Computed values

KAlSeTe (space group I212121)
functional: GGA-PBEsol
average electron effective mass: 0.24 m₀

ZnAu₂GeS₂Se₂ (space group C2, #5)
functional: r2SCAN+D3(BJ)
average electron effective mass: 0.34 m₀

ordered Cs₀.₅K₀.₅H (space group R3m, #160)
functional: AM05
average electron effective mass: 0.46 m₀

Sr3BAsO3 (space group P63/mmc)
functional: GGA-PBEsol
average electron effective mass: 0.25 m₀

Lu₄C₃ (space group I-43d, #220)
functional: GGA-PBEsol
average electron effective mass: 0.10 m₀

Bi₃ScS₃Te₃ (space group Pm, #6)
functional: r2SCAN+D3(BJ)
remark: doubtful
average electron effective mass: 0.31 m₀

Al₃InO₄Cl₄ (space group Fmm2, #42)
functional: LDA
average electron effective mass: 0.43 m₀

zinc cyanamide (space group R-3m, #166)
functional: GGA-PBEsol
average electron effective mass: 0.69 m₀

Fr₂KIBr₂ (space group C2/m, #12)
functional: mBEEF
average electron effective mass: 0.39 m₀

CsSrTlI₆ (space group P312, #149)
functional: TASK
average electron effective mass: 1.59 m₀

Pb5S4Te (space group R-3m)
functional: r2SCAN+rVV10
remark: doubtful
average electron effective mass: 0.16 m₀

ScLiO₂ (space group R-3m, #166)
functional: OFR2
average electron effective mass: 0.57 m₀

Li₂PbGeCl₆ (space group R3, #146)
functional: GGA-PBEsol
average electron effective mass: 1.17 m₀

Mg2Pb3S4Se (space group R3m)
functional: TASK
average electron effective mass: 0.78 m₀

KBiSe₂ (space group R3m, #160)
functional: GGA-PBEsol
average electron effective mass: 0.17 m₀

Ba2Ca3Bi2O2 (space group P-4m2)
functional: WC
average electron effective mass: 0.14 m₀